DFT results

Within r2SCAN with HSE06 band edges, PdGa$_{5}$ deposited on 6H-SiC(000$\bar{1}$) (remark: this method failed its lab check) is found to have an electron barrier of 2.23 eV and a hole barrier of 0.68 eV.

Within r2SCAN with hybrid band edges, Mg$_{2}$Sc$_{2}$O$_{5}$ in contact with single-layer WS$_{2}$ (remark: a learned potential made the glass; this method failed its lab check) is found to have an electron barrier of 2.546 eV and a hole barrier of 1.136 eV.